compound & system & method & remark & ΔE$_{B}$(Zn 1s, initial state) with respect to the pristine-film Zn average [eV] & Zn 1s binding energy shift in the initial-state approximation, relative to the same atom without the defect [eV] \\
\hline
amorphous-phase InGaZnO$_{4}$ & Zn atom (neighbours O at 1.94, 2.02, 2.08 and 2.24 Å; H at 1.78 Å; nearest metal Zn at 2.93 Å; 1.78 Å from the defect) at interstitial H (charge -1; as H on metal; nearest metals Zn at 1.8 Å, Ga at 1.8 Å, In at 2.1 Å, In at 2.7 Å and Zn at 3.1 Å) & r2SCAN & not checked against measurements; a learned potential made the glass; usually not the lowest form at this charge; without the cell's charged background, about 0.2 eV higher per unit of positive charge; with the core hole its sign may differ & -0.41 & -0.27 \\